Computed values

When an isolated C atom on a single MoSe₂ layer is calculated with r2SCAN+rVV10 (remark: not checked against measurements; the adatom is metastable, as it's lower once it enters or rearranges the surface), the energy change on adsorbing an isolated atom on the surface (negative if bound) is -3.872 eV.